DFT results

Q: What does r2SCAN+rVV10 give for Ba3Sn2S7 [P21/c]?
A: The bulk modulus is 34 GPa.

Q: What does r²SCAN give for MgGa5O8 [F-43m]?
A: The bulk modulus is 182 GPa.